When the reaction Al(N(CH3)2)(Me-amd)* → Al(Me-amd)* + N(CH3)2* on Al/Cu-terminated η2-CuAl(001) (axes b < c < a) (Me-amd: N,N'-dimethylacetamidinate) is calculated with rev-vdW-DF2 (remark: this method missed its lab check; the barrier may be too low, as DFT didn't follow the whole path), the E$_a$ from the adsorbed reactant is 1.52 eV.
When bromine substituting for selenium in Zn$_4$SeS$_3$ (space group P$\bar{4}$3m) (ordered alloy) is calculated with HSE06 + a hydrogenic model with r²SCAN's band mass (remark: the host's gap may be too narrow; this method missed its lab check), the E(+1/0) - E$_{VBM}$ is 3.00 eV and the E$_{CBM}$ - E(+1/0) is 0.03 eV.
When copper interstitial at the Ga-core 30-degree Shockley partial in gallium phosphide (space group F$\bar{4}$3m) (Burgers vector 1/6⟨112⟩, line along ⟨110⟩, glide plane (111), core structure: glide set, with its core atoms paired along the line, one defect per 15.4 Å of line) is calculated with DFT-r2SCAN (remark: not checked against measurements; includes the potential of a charged line, which depends on the cell), the charge transition level ε(+1/-1) at the dislocation core, relative to the bulk VBM is 1.38 eV.
We ran r²SCAN+rVV10 on the reaction Hf(hfac)* + F* + Hhfac(g) → Hf(hfac)2* + HF(g) at a top Hf atom (originally bonded to 6 F) on HfF$_4$ ($\bar{1}$11) surface (1.78 nm² slab cell) (remark: not checked against measurements) and found that its reaction energy ΔE for taking up the ligand is -0.40 eV.
When Ca on Ga's site next to Mn on Ga's site in wurtzite GaN (space group P63mc) (in its lowest form at each charge) is calculated with DFT-r2SCAN (remark: not checked against measurements), the algebraically smallest eigenvalue of P$_{ij}$, the elastic dipole tensor, in the 0 charge state (positive if the crystal expands) is 6.8 eV, the middle principal value of the elastic dipole tensor P$_{ij}$ at q = 0 (positive = expands the crystal) is 12.7 eV and the elastic dipole tensor, max. principal value (q = 0, > 0 for expansion) is 16.6 eV.
We ran r²SCAN on HSE06 geometries on Sc on Hf's site next to Ta on Hf's site in monoclinic HfO2 (space group P21/c) (charge +1, spin 1/2, about C1 symmetry, nucleus: Hf with 7 O at 2.04 to 2.24 Å, 2.24 Å from the atom with the most spin) (remark: the isotropic part lacks core polarization) and found that its ¹⁷⁷Hf isotropic hyperfine parameter a$_{iso}$ is -13.6 MHz and its dipolar ¹⁷⁷Hf hyperfine coupling constant T (A∥ = a$_{iso}$ + 2T) is -0.58 MHz.
When an In atom (neighbours O at 2.07, 2.15, 2.19, 2.29 and 2.42 Å; H at 1.91 Å; nearest metal In at 3.22 Å; 1.91 Å from the defect) at an O vacancy holding one H (charge -1; as H on metal; the missing O was bonded to 3 In; nearest metals In at 1.8 Å, In at 2.1 Å, In at 2.4 Å, In at 3.4 Å and In at 3.6 Å) in a-InZnO (In:Zn = 5:1) is calculated with DFT-r2SCAN (remark: such values missed their lab check, which had only other elements; a learned potential made the glass; it may ionize in a larger cell; metals trap two of the electrons, and in HSE06 such forms are almost never as stable as charge +1), the indium-115 quadrupolar coupling C_Q is 235 MHz and the asymmetry parameter η of the electric field gradient tensor is 0.76.
We ran PBEsol on r²SCAN geometries on palladium diffusing by the vacancy mechanism in niobium disilicide (space group P6$_2$22) (substitutional on the Si site, paired with V_Si) (remark: not checked against measurements; activation energies built on it missed their lab check) and found that its migration barrier E$_m$ (∥ [001]) is 0.92 eV, its upper limit on the migration energy for diffusion in all three dimensions is 1.24 eV and its maximum saddle-point energy of the dopant-moving jumps, with the lowest dopant–vacancy pair as zero is 0.92 eV.
When an O atom (of a hydroxyl; neighbours Zn at 1.94 Å (which has 4 O), Zn at 2.01 Å (4 O), Zn at 2.10 Å (4 O); H at 0.994 Å; 0.99 Å from the defect) at interstitial H (charge +1; as a hydroxyl; nearest metals Zn at 2.5 Å, Ga at 2.5 Å, Zn at 2.5 Å, Zn at 2.6 Å and Zn at 2.7 Å) in a-GaZnO (Ga:Zn = 1:5) (convolved with a 1 eV broadening function, energies calibrated on the observed peak of ZnO) is calculated with r²SCAN with a full core hole (remark: such values missed their lab check; a learned potential made the glass), the O K-edge absorption threshold (taken at a cross-section of 0.25 Mb) is 533.68 eV, the centroid energy of the O K-edge absorption spectrum between 528 and 548 eV is 539.86 eV, the energy position of peak 1 of 3 in the O K-edge X-ray absorption near-edge structure is 535.6 eV, the position of the 2nd of 3 oxygen K-edge absorption peaks is 540.0 eV and the O K-edge absorption peak energy (3rd of 3 peaks) is 546.3 eV.
When an N atom (bonded to 1 H at 1.01 Å, 1 Al at 1.90 Å and 2 Ga at 1.95 Å; bonded to the added H; 1.5 Å into the Al0.25Ga0.75N from the interface at the metal face (0001) of Al0.25Ga0.75N) at interstitial H (charge +1; 1.4 Å into the Al0.25Ga0.75N from the interface at the metal face (0001) of Al0.25Ga0.75N) in a stack of Si$_3$N$_4$ on the polar planes of Al$_{0.25}$Ga$_{0.75}$N is calculated with PBEsol ΔSCF on HSE06 geometries (remark: atoms' shifts narrowly missed their lab check; one small model of the interface), the N 1s core-level shift relative to the same atom in the defect-free structure is 1.20 eV, the initial-state component of the N 1s CLS vs. the same atom in the defect-free cell is 0.81 eV and the core-hole screening contribution to the N 1s shift with respect to the same atom in the absence of the defect is 0.39 eV.
We ran r²SCAN with a full core hole on an O atom (of a hydroxyl; neighbours Ga at 1.93 Å (which has 4 O), In at 2.33 Å (6 O), In at 2.60 Å (6 O); H at 0.973 Å; 0.97 Å from the defect) at interstitial H (charge +1; as a hydroxyl; nearest metals Ga at 2.4 Å, Zn at 2.7 Å, In at 2.7 Å, Ga at 2.8 Å and In at 3.2 Å) in amorphous In-Ga-Zn-O (In:Ga:Zn = 3:2:1) (convolved with a 1 eV broadening function, energies calibrated on the observed peak of ZnO) (remark: not checked against measurements; a learned potential made the glass) and found that its absolute height of the 1st of 4 peaks in the oxygen K-edge absorption spectrum is 1.48 Mb, its oxygen K-edge photoabsorption cross section at peak 2 of 4 is 1.21 Mb, its photoabsorption cross-section σ at the 3rd of 4 O K-edge peaks is 0.34 Mb and its cross section at the 4th of 4 maxima in the O K-edge XANES is 0.38 Mb.
When interstitial H near the interface of Al2O3 on In-terminated InP(001) (1.5 Å into the InP from interface 2, the lower cation-terminated (001) face of InP against Al2O3, bonded to 1 P at charge +1, bonded to 2 In at charge -1) is calculated with DFT-HSE06 (remark: one site in one model; this method missed its lab check), the disproportionation energy U_eff for 2 D^q → D^(q+1) + D^(q−1), q = 0 is -0.22 eV.